Calculated properties

the decomposition of adsorbed Si(CH3)3(OC(CH3)(CHC(CH3)(O))) to adsorbed Si(CH3)2(OC(CH3)(CHC(CH3)(O))) and adsorbed CH3 on Co(0001) was studied in optB88-vdW//rev-vdW-DF2 (remark: not checked against measurements), where its energy of reaction with all species adsorbed separately equals -0.04 eV.
the step in which adsorbed C2H4 and adsorbed O react to give adsorbed CH2CH and adsorbed OH on Ir(100) was studied in rev-vdW-DF2 (remark: not checked against measurements), where its energy of reaction with all species adsorbed separately equals -0.43 eV.
the rearrangement cyclo[CH(CH3)CH2N(CH3)2SiHO]* → SiHOCH(CH2N(CH3)2)(CH3)* on Ni (111) was studied in rev-vdW-DF2 (remark: not checked against measurements), where its energy of reaction with all species adsorbed separately equals 0.27 eV.
the loss of one H atom from adsorbed CH3NHC to the Co/Si-terminated CoSi2(110) surface, leaving CH2NHC* and H* was studied in rev-vdW-DF2 (remark: not checked against measurements), where its energy of reaction with all species adsorbed separately equals 0.26 eV.
the surface reaction cyclo[C(C)CHCHCHCH](a) → CHCHCHCHCC(a) on the Rh(100) facet was studied in r2SCAN+rVV10//rev-vdW-DF2 (remark: not checked against measurements), where its energy of reaction with all species adsorbed separately equals 0.04 eV.
Si3H8* scission to SiH3SiHSiH3* + H* over Ni-terminated δ-phase Ni2Si (100) (lattice axes b < a < c) carrying 2.9 preadsorbed CH2CHCH2 per nm² (slab cell with a surface area of 1.05 nm²) was studied in r2SCAN+rVV10//rev-vdW-DF2 (remark: not checked against measurements; the layer rearranges into a higher form than its reference, and a lower one may exist; an adsorbate has partly split; it may split as it lands; an adsorbed state may be short-lived), where its energy of reaction with all species adsorbed separately equals -0.15 eV.
Within rev-vdW-DF2, the elementary step SiBrI3* → SiI3* + Br* over the silicon-terminated (021) facet of C49-phase TiSi2 (axis convention a < c < b) (remark: not checked against measurements; the surface itself rearranges; an adsorbate has partly split) is found to have an energy of reaction with all species adsorbed separately of -1.82 eV.
Within rev-vdW-DF2, the reaction AlI4* → AlI3* + I* on Al-terminated Al3Ti(110) (remark: this method puts whole depositions too far uphill; a pose with a barely broken bond is lower) is found to have an energy of reaction with all species adsorbed separately of -1.08 eV.
Within HSE06-D3(BJ)//r2SCAN+rVV10, the ligand transfer F* + CCl4 → Cl* + CFCl3, which hands Cl to a top Ga atom (originally bonded to 3 F and 2 O) on fluorinated β-phase Ga2O3(010) with 11.6 F per square nanometre (1.37 nm² slab cell) (remark: not checked against measurements; the ligand ends on another atom; the surface is metastable, as it has a lower form) is found to have a ΔE from the most strongly bound state found to the isolated products of 0.54 eV.
Within r2SCAN+rVV10, the reaction Ga(CH3)2* + H* → GaCH3* + CH4(g) (elimination from an adsorbed fragment; the group's CH3 leaves with the other site's H) at the two atoms of one dimer (Ge-Ga(CH3)2 and Ge-H) on otherwise H-saturated Ge(001)(2×1) (in-plane supercell area 2.56 nm²) (remark: not checked against measurements) is found to have an E_rxn to fully separated products of 0.59 eV, an E_rxn, adsorbed final state, no desorption of 0.41 eV and a desorption energy of the gaseous product of 0.18 eV.
Within rev-vdW-DF2//r2SCAN+rVV10, the ligand transfer Cl* + Hacac → acac* + HCl, which hands acac to a top Pd atom (originally bonded to 4 Cl) on α-PdCl2(110) (1.55 nm² cell) (remark: not checked against measurements; the product has a lower form) is found to have a ΔE (separated reactants → separated products) of 1.91 eV and a product desorption energy of 0.21 eV.
Within rev-vdW-DF2, the reaction AlH(CH3)2Cl* → AlH(CH3)2* + Cl* on Al-terminated Ni2Al3(10-11) (remark: this method puts whole depositions too far uphill) is found to have an energy of reaction with all species adsorbed separately of -0.17 eV.
cleavage of Si2H6* to 2 SiH3* on Si-terminated Mo3Si(110) at 3.0 CO nm⁻² precoverage (slab cell with a surface area of 1.35 nm²) was studied in rev-vdW-DF2 (remark: not checked against measurements; an adsorbate has partly split), where its energy of reaction with all species adsorbed separately equals -0.72 eV.
Within PBE0-D3(BJ) on r2SCAN+rVV10 geometries, the reaction Si-O + H2S → Si-SH + H-O of one molecule with one Si-O bond in organosilicate glass (SiCOH) with CH3/Si = 1/3 (Si30C10O55H30 model) (one bond selected for low ETS, r = 1.63 Å, CN(attacked Si) = 4 O, CN(leaving O) = 2 Si, θ(Si–O–Si) = 126°) (remark: the same calculation in r2SCAN+rVV10 missed its lab check on reaction energies; the glass is a bond-switching model) is found to have a ΔEr with respect to the isolated gas molecule and the empty glass host (exothermic if < 0) of 0.46 eV.
Within RPBE//rev-vdW-DF2, the dissociative step O2* → 2 O* on the Ru(10-15) slab precovered to 1.2 dmpd nm⁻² (1.69 nm² cell, dmpd: 2,4-dimethylpentadienyl) (remark: not checked against measurements; an adsorbed state may be short-lived; it may split as it lands) is found to have an energy of reaction with all species adsorbed separately of -3.40 eV.
Within r2SCAN+rVV10, the etch step *NH2 + *NH → *N + NH3(g) (NH3 forming from NH2 and a neighbouring NH; once the site has reacted with 3 HCl) on clean ZrN(100) (1.36 nm² slab cell) (remark: not checked against measurements; its electronic state is in doubt; the initial surface may have a lower form) is found to have a ΔE to the separated products of 0.69 eV and an energy of reaction to the adsorbed products, desorption energy not included of -0.69 eV.
Within RPBE//rev-vdW-DF2, the surface step CH3NCH* → CH3N* + CH* on Al-terminated ZrAl3(110) with the D0₂₃ structure (remark: not checked against measurements) is found to have an energy of reaction with all species adsorbed separately of -0.30 eV.
Within rev-vdW-DF2 on r2SCAN+rVV10 geometries, the reaction B-N + HBr → B-Br + H-N of one molecule with one B-N bond in a-BN (sp²) (single typical site: bond length 1.48 Å, B under attack with 3 N neighbors, departing N with 3 B neighbors and angles to the bond of 105° and 108°) (remark: the same calculation in r2SCAN+rVV10 missed its lab check on reaction energies; the glass is a bond-switching model) is found to have a ΔEr with respect to the isolated gas molecule and the empty glass host (exothermic if < 0) of 2.02 eV.
Within rev-vdW-DF2//r2SCAN+rVV10, the etch step *Al + *NH + HF(g) + H2O(g) → *Al-F + *NH-H + H2O(g) (HF splitting its H-F bond over Al and NH, with H2O as the proton's relay) on AlN(10-10), with one OH on each top Al and one H on each top N (0.93 nm² cell) (remark: not checked against measurements; other bonds change too; the surface is metastable, as it has a lower form) is found to have a ΔE_rxn with reactants and products at infinite separation of -0.79 eV.
Within r2SCAN+rVV10, the reaction Si-CH3 + HBr → Si-Br + CH4 of one molecule with one Si-CH3 bond in porous OSG (SiCOH) network of composition Si27C18O45H54 with three Si atoms for every two methyl groups (attack on Si bonded to 3 O and 1 C, cleaving one typical 1.84 Å bond to C that carries 3 H and 1 Si, at 110°, 111° and 111° to that bond) (remark: this method missed its lab check on reaction energies; the glass is a bond-switching model) is found to have a ΔEr (free gas + empty glass → reacted glass + free gaseous byproduct, < 0 if favorable) of -0.97 eV.
Within optB88-vdW//rev-vdW-DF2, CH2CH2I* → CH2CHI* + H* on Pt(111) (remark: not checked against measurements) is found to have an energy of reaction with all species adsorbed separately of -0.12 eV.
The reaction La-O + H2 → La-H + H-O of one molecule with one La-O bond in amorphous La2O3 (at one 2.44 Å bond picked for a low transition state, with the attacked La bonded to 6 O, and the leaving O to 4 La at angles of 90°, 119° and 137° to the bond) was studied in PBE0-D3(BJ) on r2SCAN+rVV10 geometries (remark: the same calculation in r2SCAN+rVV10 missed its lab check on reaction energies; a learned potential made the glass; other bonds change too; the search is unsure in glasses with a metal; the attacked bond doesn't fully break), where its ΔEr with respect to the isolated gas molecule and the empty glass host (exothermic if < 0) equals -0.41 eV.
The etch step (*Si)SiH3 + *Ge-H → *Si-*Ge + SiH4(g) (SiH4 leaving, with a neighbour's H; once the site has reacted with 2 H2) on (2×1) Si0.5Ge0.5(100) with one hydrogen atom chemisorbed on each atom of the surface dimers (site: Si, initial bonds (Å): H 1.48, H 1.49, H 1.49, Si 2.35, bond broken: 2.35 Å, cell area: 1.22 nm²) was studied in rev-vdW-DF2//r2SCAN+rVV10 (remark: not checked against measurements; one random arrangement of the alloy; the atom is taken from another neighbour than the equation's), where its reaction energy (to the separated products, at the best site found) equals 1.19 eV.
Within rev-vdW-DF2, the cleavage of AlH(CH3)2Cl* into AlH(CH3)2* and Cl* on Al/Cu-terminated η2-CuAl(001) (setting with b shortest and a longest) (remark: this method puts whole depositions too far uphill) is found to have an energy of reaction with all species adsorbed separately of -0.04 eV.
the surface step CoCl2* + H* → CoCl* + HCl* on the Co/Si-terminated CoSi(100) surface at a preadsorbed H coverage of 15.4 nm⁻² (slab cell with a surface area of 1.17 nm²) was studied in optB88-vdW//rev-vdW-DF2 (remark: this method puts whole depositions too far uphill; the program warned about an electronic state), where its energy of reaction with all species adsorbed separately equals 0.50 eV.
the reaction AlH2* + CuI* → AlH2I* + Cu* on Al/Cu-terminated θ-CuAl2(101) was studied in optB88-vdW//rev-vdW-DF2 (remark: this method puts whole depositions too far uphill), where its energy of reaction with all species adsorbed separately equals -0.02 eV.
Within RPBE//rev-vdW-DF2, the bond-breaking step CHCHCCH* → CHCCH* + CH* on the Mo/Si-terminated (110) slab of tetragonal MoSi2 (remark: not checked against measurements) is found to have an energy of reaction with all species adsorbed separately of -0.40 eV.
the reaction Hf(cyclo[CCHCHCHCH])(NH)* → Hf(cyclo[CCHCHCHCH])* + NH* on Hf/N-terminated HfN(100) was studied in optB88-vdW//rev-vdW-DF2 (remark: this method puts whole depositions too far uphill), where its energy of reaction with all species adsorbed separately equals 1.99 eV.
Within r2SCAN+rVV10, the reaction Si-O + HCl → Si-Cl + H-O of one molecule with one Si-O bond in Si4O5N2 with an amorphous structure (attack on Si bonded to 3 O and 1 N, cleaving one 1.63 Å bond to O that bridges 2 Si at 131°, site chosen for low TS energy) (remark: this method missed its lab check on reaction energies; a learned potential made the glass; the attacked bond doesn't fully break) is found to have a ΔEr with respect to the isolated gas molecule and the empty glass host (exothermic if < 0) of 0.39 eV.
the reaction Mo(NH2)Br4* + H* → Mo(NH2)Br3* + HBr* on Mo/N-terminated β-Mo2N(001) was studied in RPBE//rev-vdW-DF2 (remark: this method puts whole depositions too far uphill), where its energy of reaction with all species adsorbed separately equals 1.28 eV.
Within r2SCAN+rVV10, the reaction H2(g) + Cl* → H* + HCl(g) (exchange with a surface group; the molecule's H atom bonds to the surface group's Cl atom, and the rest of the molecule stays on the surface) at a surface Ga atom on otherwise clean GaP(110) (one P neighbour carrying H, 1.25 nm² slab cell) (remark: not checked against measurements) is found to have a reaction energy with reactants and products at infinite separation of 1.10 eV, a reaction energy from isolated reactants to adsorbed products (before desorption) of 0.57 eV and a desorption energy of the gas-phase product of 0.53 eV.
The reaction Si-C + HBr → Si-Br + H-C of one molecule with one Si-C bond in CH2-bridged OSG (SiCOH) with CH2 at 25% of the bridging sites (modeled as Si32C16O48H32) (1.87 Å bond selected for a low-energy activated complex, first shell of 2 O and 2 C for the attacked Si, 2 H and 2 Si for the leaving C, Si–C–neighbor angles 109°, 110°, 111°) was studied in rev-vdW-DF2 on r2SCAN+rVV10 geometries (remark: the same calculation in r2SCAN+rVV10 missed its lab check on reaction energies; the glass is a bond-switching model), where its ΔEr with respect to the isolated gas molecule and the empty glass host (exothermic if < 0) equals 0.11 eV.